Relaxed structures from a DFT study of Cu on Zn's site at the S core of the 30° Shockley partial in ZnS (F-43m)

They can include metastable forms and reference structures, such as a clean host or a free molecule. Learned potentials proposed many of the starting structures, and made any amorphous part.

The defect in the dipole's cell (CuS288Zn287, net moment 1 μB), relaxed in r2SCAN:
576
Lattice="20.4859 -18.6917 0.9476 19.2474 18.6917 -1.1336 0 0 15.2456" pbc="T T T"
Zn 12.67 9.678 -0.458
Zn 25.904 9.773 -0.53
S 12.692 12.039 -0.459
S 25.897 12.081 -0.491
S 21.559 5.838 -0.362
Zn 17.112 6.585 -0.361
Zn 23.736 6.644 -0.423
S 17.104 8.927 -0.397
S 23.717 8.962 -0.443
Zn 19.304 9.715 -0.394
S 19.317 12.05 -0.376
Zn 14.911 12.8 -0.388
Zn 21.522 12.852 -0.406
Zn 21.617 3.512 -0.276
S 21.553 15.181 -0.34
Zn 17.181 15.94 -0.303
S 24.027 -0.401 -0.074
Zn 19.613 0.392 -0.088
Zn 26.154 0.443 -0.105
Zn 17.565 -2.722 0.085
Zn 24.201 -2.741 0.115
S 15.394 -3.511 0.155
S 28.751 -3.446 0.22
S 13.265 -6.638 0.347
Zn 28.738 -5.835 0.31
Zn 11.007 -2.749 0.32
Zn 8.855 -5.832 0.548
Zn 30.99 -2.778 0.54
S 8.829 -3.533 0.628
S 35.441 -3.543 0.626
Zn 4.518 -2.692 0.735
S 31.179 -0.399 0.807
S 37.77 -0.409 0.757
Zn 35.606 0.387 0.802
S 4.581 -0.361 0.851
Zn 2.42 0.415 0.918
Zn 9.037 0.329 1.031
S 35.746 2.716 0.983
Zn 4.84 3.522 1.1
Zn 31.471 3.608 1.112
S 31.449 5.901 1.18
Zn 29.254 0.631 1.316
S 9.327 2.676 1.255
S 29.256 2.875 1.348
Zn 7.127 6.589 1.263
S 11.564 5.761 1.421
Zn 27.024 6.696 1.354
S 27.015 8.997 1.365
Zn 24.809 12.874 1.426
Zn 11.575 3.374 1.477
S 24.857 5.861 1.479
Zn 13.767 6.547 1.498
Zn 20.434 6.612 1.541
S 13.778 8.907 1.456
S 20.415 8.942 1.511
Zn 15.985 9.684 1.506
Zn 22.608 9.742 1.469
S 16.008 12.032 1.518
S 22.609 12.065 1.493
Zn 18.219 12.82 1.533
S 16.12 2.711 1.611
S 22.74 2.72 1.638
Zn 18.304 3.489 1.636
Zn 24.888 3.548 1.557
S 18.245 5.825 1.552
S 18.261 15.159 1.597
Zn 20.476 15.965 1.575
S 14.132 -0.402 1.846
S 20.734 -0.397 1.831
S 27.326 -0.384 1.83
Zn 16.292 0.378 1.804
Zn 22.896 0.397 1.815
S 23.086 -15.939 2.03
S 18.689 -3.502 2
S 25.359 -3.49 2.04
Zn 14.255 -2.722 2.047
Zn 20.871 -2.729 1.984
Zn 18.711 -15.169 2.059
S 18.765 -12.838 2.128
S 25.377 -12.822 2.126
Zn 20.976 -12.051 2.103
S 20.989 -9.713 2.121
Zn 23.197 -8.945 2.129
S 16.557 -6.611 2.142
S 23.188 -6.6 2.091
Zn 18.746 -5.83 2.087
Zn 25.394 -5.848 2.131
Zn 27.566 -2.754 2.089
Zn 14.413 -12.031 2.21
S 14.392 -9.723 2.245
S 27.625 -9.737 2.199
Zn 16.587 -8.931 2.163
S 29.85 -6.611 2.234
S 12.107 -3.551 2.213
Zn 29.839 -8.986 2.287
Zn 12.152 -5.845 2.254
Zn 9.972 -8.925 2.388
S 9.955 -6.624 2.435
Zn 32.075 -5.886 2.389
S 32.111 -3.52 2.448
Zn 34.353 -2.771 2.534
S 5.572 -3.503 2.63
Zn 7.783 -2.698 2.567
S 34.482 -0.421 2.696
Zn 32.354 0.431 2.735
Zn 38.877 0.397 2.673
S 1.313 -0.388 2.815
S 7.804 -0.397 2.825
Zn 5.68 0.414 2.775
Zn 34.699 3.53 2.898
S 32.483 2.74 3.002
S 5.929 2.751 3.01
Zn 8.199 3.441 3.14
Zn 30.352 6.685 3.101
S 8.222 5.811 3.181
S 28.145 5.929 3.248
Zn 28.119 3.644 3.266
Zn 10.448 6.544 3.31
S 10.457 8.919 3.258
Zn 25.903 9.77 3.282
S 25.896 12.076 3.319
S 12.769 2.676 3.42
S 14.913 5.808 3.416
S 21.557 5.835 3.449
Zn 23.735 6.642 3.388
S 17.102 8.925 3.415
S 23.715 8.959 3.368
Zn 12.669 9.677 3.354
Zn 19.302 9.713 3.418
S 12.691 12.038 3.352
S 19.314 12.047 3.435
Zn 14.911 12.799 3.423
Zn 21.519 12.848 3.407
S 26.01 2.747 3.468
Zn 14.957 3.461 3.497
Zn 21.614 3.509 3.535
Zn 17.111 6.584 3.451
S 21.548 15.177 3.472
Zn 17.18 15.939 3.509
S 19.442 2.717 3.555
S 10.923 -0.523 3.673
S 17.43 -0.394 3.726
S 24.027 -0.403 3.737
Zn 19.598 0.389 3.716
Zn 26.153 0.442 3.707
Zn 12.988 0.34 3.776
Zn 22.002 -15.164 3.94
S 22.008 -3.5 3.902
Zn 17.553 -2.721 3.893
Zn 24.201 -2.743 3.927
S 19.781 -15.959 3.959
S 22.065 -12.825 4.007
Zn 24.285 -12.057 4.032
Zn 17.686 -12.047 4.041
S 24.306 -9.708 4.041
Zn 19.885 -8.939 4.027
S 19.864 -6.606 3.995
S 26.527 -6.595 4.049
Zn 15.437 -5.823 4.046
Zn 22.061 -5.84 3.991
S 15.381 -3.505 3.96
S 28.751 -3.445 4.032
S 15.48 -12.841 4.106
S 17.684 -9.721 4.065
Zn 26.523 -8.959 4.097
Zn 28.739 -5.834 4.122
Zn 13.287 -8.939 4.157
S 13.26 -6.634 4.153
Zn 11.023 -2.721 4.172
S 11.082 -9.707 4.278
Zn 8.854 -5.837 4.361
S 8.84 -3.543 4.442
S 35.44 -3.543 4.438
Zn 30.99 -2.778 4.352
Zn 4.513 -2.704 4.554
S 31.179 -0.398 4.618
S 37.768 -0.41 4.57
Zn 35.604 0.387 4.614
S 4.57 -0.373 4.674
Zn 2.414 0.413 4.734
Zn 9.134 0.316 4.794
S 35.746 2.717 4.794
Zn 4.837 3.514 4.92
Zn 31.471 3.609 4.924
S 31.448 5.902 4.992
Zn 29.254 0.631 5.128
S 9.329 2.678 5.055
Zn 7.125 6.588 5.083
S 29.256 2.875 5.159
S 11.564 5.766 5.232
Zn 27.023 6.693 5.165
S 27.014 8.992 5.176
Zn 24.811 12.872 5.238
Zn 11.573 3.379 5.284
S 24.856 5.859 5.29
Zn 13.767 6.548 5.31
S 13.778 8.908 5.267
S 20.414 8.941 5.322
Zn 15.985 9.684 5.317
Zn 22.608 9.741 5.28
S 16.007 12.031 5.329
S 22.61 12.064 5.305
Zn 18.218 12.819 5.345
S 16.123 2.713 5.422
S 22.739 2.719 5.449
Zn 18.305 3.491 5.448
Zn 24.887 3.546 5.368
S 18.245 5.826 5.363
Zn 20.434 6.611 5.353
S 18.258 15.157 5.408
Zn 20.474 15.964 5.388
S 20.73 -0.397 5.635
S 27.326 -0.385 5.641
Zn 16.309 0.381 5.624
Zn 22.893 0.395 5.623
S 14.16 -0.405 5.681
S 23.083 -15.941 5.843
S 18.684 -3.501 5.806
Zn 20.867 -2.728 5.793
Zn 18.711 -15.169 5.872
S 18.765 -12.838 5.94
S 25.378 -12.829 5.939
Zn 20.977 -12.051 5.917
S 20.989 -9.714 5.933
Zn 23.198 -8.946 5.944
S 23.188 -6.6 5.904
Zn 18.742 -5.829 5.896
Zn 25.394 -5.849 5.945
S 25.359 -3.492 5.852
Zn 27.566 -2.755 5.901
Zn 14.256 -2.722 5.867
Zn 14.411 -12.028 6.021
S 27.625 -9.738 6.013
Zn 16.585 -8.929 5.974
S 16.553 -6.609 5.95
S 29.85 -6.612 6.045
S 12.119 -3.569 6.042
S 14.389 -9.719 6.056
Zn 29.84 -8.988 6.1
Zn 12.153 -5.858 6.071
Zn 9.972 -8.932 6.199
S 9.956 -6.634 6.245
Zn 32.075 -5.886 6.201
S 32.111 -3.52 6.26
Zn 34.353 -2.771 6.346
S 5.578 -3.507 6.442
Zn 7.791 -2.695 6.373
S 34.481 -0.421 6.509
Zn 32.353 0.43 6.548
Zn 38.876 0.397 6.486
S 1.308 -0.39 6.629
S 7.841 -0.393 6.57
Zn 5.709 0.4 6.584
Zn 34.698 3.531 6.709
S 5.936 2.742 6.822
S 32.483 2.74 6.813
Zn 30.351 6.687 6.914
Zn 8.208 3.429 6.956
S 8.225 5.803 6.994
Zn 28.119 3.644 7.078
S 28.145 5.929 7.06
Zn 10.448 6.541 7.125
S 10.457 8.917 7.071
Zn 25.903 9.766 7.093
S 25.895 12.071 7.131
S 12.77 2.677 7.227
S 14.913 5.809 7.227
Zn 23.736 6.641 7.199
S 17.102 8.925 7.226
S 23.715 8.957 7.18
Zn 12.668 9.676 7.166
Zn 19.302 9.712 7.229
S 12.691 12.037 7.164
S 19.314 12.047 7.247
Zn 14.91 12.799 7.235
Zn 21.519 12.847 7.218
S 26.01 2.747 7.279
Zn 14.957 3.46 7.307
Zn 21.617 3.51 7.346
S 21.558 5.835 7.26
Zn 17.11 6.584 7.262
S 21.549 15.175 7.282
Zn 17.18 15.939 7.321
S 19.446 2.718 7.366
S 17.448 -0.395 7.541
S 24.025 -0.402 7.546
Zn 19.611 0.391 7.529
Zn 26.152 0.442 7.517
S 10.935 -0.53 7.582
Zn 12.992 0.344 7.585
S 22.006 -3.499 7.711
Zn 17.558 -2.721 7.706
Zn 24.199 -2.741 7.737
S 19.781 -15.959 7.772
Zn 22.004 -15.167 7.756
S 22.066 -12.827 7.82
Zn 24.289 -12.063 7.848
Zn 19.883 -8.938 7.838
S 19.862 -6.605 7.805
Zn 22.059 -5.838 7.801
S 15.388 -3.509 7.776
S 28.75 -3.447 7.844
S 15.479 -12.841 7.916
Zn 17.685 -12.046 7.852
S 17.682 -9.72 7.874
S 24.307 -9.712 7.854
Zn 26.526 -8.968 7.916
S 26.528 -6.601 7.863
Zn 15.437 -5.826 7.859
Zn 28.738 -5.837 7.935
Zn 13.285 -8.938 7.973
S 13.259 -6.634 7.975
Zn 11.022 -2.738 7.982
S 11.081 -9.705 8.093
Zn 8.854 -5.845 8.168
S 8.84 -3.558 8.245
S 35.44 -3.544 8.249
Zn 30.99 -2.779 8.163
Zn 4.516 -2.705 8.364
S 31.178 -0.399 8.43
S 37.769 -0.41 8.384
Zn 35.605 0.387 8.426
S 4.577 -0.378 8.475
Zn 2.426 0.411 8.541
Zn 9.092 0.288 8.626
S 35.746 2.716 8.605
Zn 4.855 3.502 8.739
Zn 31.47 3.608 8.736
S 31.448 5.901 8.804
Zn 29.253 0.63 8.939
S 9.334 2.661 8.865
Zn 7.139 6.558 8.912
S 29.255 2.875 8.971
S 11.565 5.76 9.044
Zn 27.024 6.696 8.978
S 27.015 8.996 8.989
Zn 24.809 12.867 9.049
Zn 11.573 3.366 9.097
S 24.857 5.861 9.102
Zn 13.765 6.546 9.121
S 13.778 8.907 9.079
S 20.414 8.941 9.134
Zn 15.984 9.684 9.129
Zn 22.608 9.74 9.091
S 16.008 12.032 9.141
S 22.608 12.061 9.116
S 16.128 2.716 9.232
Zn 24.889 3.548 9.18
S 18.247 5.828 9.174
Zn 20.436 6.612 9.164
Zn 18.219 12.82 9.156
S 18.261 15.158 9.22
Zn 20.478 15.964 9.198
S 22.741 2.721 9.261
Zn 18.309 3.493 9.258
S 20.735 -0.396 9.45
Zn 16.328 0.386 9.436
Zn 22.897 0.397 9.436
S 14.186 -0.406 9.486
S 27.325 -0.385 9.452
S 18.688 -3.5 9.619
Zn 20.87 -2.727 9.605
S 23.092 -15.943 9.655
Zn 18.711 -15.17 9.684
Zn 20.975 -12.051 9.727
S 20.988 -9.713 9.743
S 23.186 -6.599 9.713
Zn 18.744 -5.829 9.708
S 25.358 -3.49 9.662
Zn 27.565 -2.755 9.711
Zn 14.262 -2.722 9.679
S 18.764 -12.838 9.751
S 25.383 -12.838 9.753
Zn 14.412 -12.03 9.833
S 27.628 -9.757 9.829
Zn 16.586 -8.93 9.785
Zn 23.196 -8.945 9.753
S 16.555 -6.611 9.762
Zn 25.392 -5.848 9.754
S 14.391 -9.722 9.868
Zn 29.838 -8.993 9.912
S 29.849 -6.616 9.857
Zn 12.149 -5.849 9.891
S 12.119 -3.557 9.868
Zn 9.971 -8.923 10.014
Zn 32.074 -5.888 10.013
S 9.953 -6.624 10.064
S 32.111 -3.522 10.071
Zn 34.353 -2.772 10.158
Zn 7.777 -2.676 10.155
S 5.571 -3.517 10.253
S 34.481 -0.422 10.32
Zn 38.883 0.396 10.297
S 1.319 -0.389 10.439
S 7.862 -0.427 10.397
Zn 5.765 0.37 10.374
Zn 32.353 0.43 10.359
Zn 34.699 3.53 10.521
S 5.949 2.723 10.638
S 32.483 2.739 10.625
Zn 30.351 6.687 10.725
Zn 8.245 3.327 10.811
S 8.236 5.748 10.819
Zn 28.12 3.645 10.889
S 28.145 5.93 10.872
Zn 10.441 6.531 10.934
S 10.455 8.91 10.882
Zn 25.906 9.775 10.905
S 25.902 12.081 10.944
S 12.78 2.681 11.04
S 14.918 5.814 11.037
Zn 23.738 6.645 11.011
S 17.104 8.928 11.037
S 23.718 8.962 10.992
Zn 12.666 9.673 10.977
Zn 19.305 9.715 11.041
S 12.691 12.035 10.975
Zn 14.91 12.798 11.046
Zn 21.522 12.851 11.029
S 26.011 2.748 11.091
Zn 14.961 3.467 11.115
S 21.56 5.838 11.072
Zn 17.115 6.588 11.073
S 19.317 12.05 11.058
S 21.553 15.179 11.095
Zn 17.181 15.939 11.132
S 19.448 2.72 11.178
Zn 21.618 3.513 11.158
Zn 19.616 0.393 11.343
Zn 26.153 0.443 11.329
S 17.454 -0.394 11.358
S 24.026 -0.401 11.359
Zn 13.036 0.338 11.375
S 22.008 -3.498 11.523
Zn 17.563 -2.72 11.519
Zn 24.2 -2.741 11.548
S 10.946 -0.452 11.457
S 19.783 -15.96 11.582
Zn 22.005 -15.168 11.561
S 22.065 -12.827 11.629
Zn 19.884 -8.938 11.649
S 19.863 -6.605 11.616
Zn 22.06 -5.838 11.612
S 15.393 -3.51 11.588
S 15.479 -12.842 11.728
Zn 24.286 -12.06 11.651
Zn 17.685 -12.047 11.663
S 17.683 -9.721 11.686
S 24.305 -9.71 11.662
Zn 26.524 -8.965 11.719
S 26.527 -6.599 11.671
Zn 15.442 -5.827 11.671
Zn 28.738 -5.837 11.745
S 28.75 -3.447 11.655
Zn 13.288 -8.942 11.783
S 13.264 -6.638 11.784
Zn 11.031 -2.686 11.787
S 11.082 -9.704 11.904
Zn 8.857 -5.81 11.985
Zn 30.99 -2.779 11.974
S 8.844 -3.519 12.059
S 35.441 -3.544 12.061
Zn 4.521 -2.699 12.17
S 31.178 -0.399 12.241
S 37.77 -0.41 12.193
Zn 35.606 0.386 12.236
S 4.598 -0.37 12.285
Zn 2.439 0.411 12.349
S 35.747 2.716 12.416
Zn 4.848 3.513 12.524
Zn 31.471 3.608 12.547
S 31.449 5.901 12.615
S 9.378 2.576 12.732
Zn 7.135 6.575 12.692
Zn 29.254 0.631 12.751
S 29.256 2.875 12.782
Zn 27.024 6.697 12.789
S 27.016 8.998 12.8
Zn 11.559 3.383 12.896
S 11.571 5.769 12.855
S 24.858 5.862 12.914
Zn 13.771 6.55 12.931
S 13.78 8.91 12.89
S 20.417 8.945 12.945
Zn 15.987 9.686 12.94
Zn 22.611 9.746 12.902
S 22.614 12.069 12.927
Zn 24.815 12.88 12.857
S 16.128 2.717 13.045
Zn 24.889 3.549 12.992
S 18.248 5.829 12.986
Zn 20.437 6.615 12.975
S 16.009 12.033 12.952
Zn 18.22 12.821 12.967
S 18.262 15.16 13.031
Zn 20.478 15.967 13.009
Cu 9.68 0.184 13.147
S 22.741 2.721 13.073
Zn 18.309 3.495 13.07
Zn 22.898 0.398 13.249
S 14.191 -0.408 13.302
S 20.736 -0.395 13.265
S 27.325 -0.384 13.264
Zn 16.335 0.388 13.253
S 18.69 -3.501 13.432
Zn 20.872 -2.727 13.417
S 23.091 -15.942 13.463
Zn 18.712 -15.17 13.493
Zn 20.976 -12.051 13.537
S 23.187 -6.599 13.525
Zn 18.746 -5.83 13.52
S 25.359 -3.49 13.473
Zn 27.566 -2.754 13.523
Zn 14.272 -2.726 13.492
S 18.765 -12.838 13.562
S 25.38 -12.828 13.556
Zn 14.413 -12.031 13.644
S 20.988 -9.713 13.554
S 27.627 -9.747 13.632
Zn 16.587 -8.931 13.597
Zn 23.196 -8.945 13.563
S 16.558 -6.611 13.575
Zn 25.393 -5.848 13.564
S 14.392 -9.723 13.679
Zn 29.839 -8.99 13.72
S 29.85 -6.614 13.668
Zn 12.155 -5.857 13.696
S 12.125 -3.563 13.661
Zn 9.972 -8.922 13.823
Zn 32.075 -5.887 13.823
S 9.954 -6.622 13.871
S 32.111 -3.521 13.882
Zn 34.353 -2.771 13.968
Zn 7.79 -2.67 13.981
S 5.582 -3.496 14.065
S 34.482 -0.422 14.131
Zn 38.883 0.397 14.105
S 1.319 -0.386 14.246
Zn 5.696 0.449 14.188
Zn 32.354 0.43 14.17
S 7.808 -0.377 14.298
Zn 34.699 3.529 14.332
S 32.483 2.739 14.436
S 5.943 2.772 14.442
Zn 8.236 3.434 14.546
Zn 30.352 6.687 14.536
S 8.229 5.807 14.615
Zn 28.12 3.645 14.7
S 28.145 5.93 14.683
Zn 10.451 6.544 14.741
S 10.458 8.92 14.693
S 14.915 5.81 14.85
S 12.77 2.683 14.85
S 26.011 2.748 14.902
Zn 14.961 3.463 14.93
S 19.446 2.719 14.99
S 10.877 -0.487 15.099
S 17.45 -0.395 15.174
Zn 13.006 0.36 15.159
S 22.008 -3.499 15.336
S 19.783 -15.959 15.393
Zn 22.005 -15.166 15.37
S 22.066 -12.826 15.44
S 19.864 -6.606 15.429
Zn 22.061 -5.838 15.424
S 15.48 -12.843 15.539
Zn 24.287 -12.059 15.459
Zn 17.686 -12.047 15.474
S 17.684 -9.721 15.498
S 24.305 -9.709 15.472
Zn 26.524 -8.963 15.527
Zn 19.885 -8.939 15.461
S 26.527 -6.597 15.482
Zn 15.443 -5.829 15.483
Zn 13.288 -8.942 15.594
S 11.082 -9.704 15.714
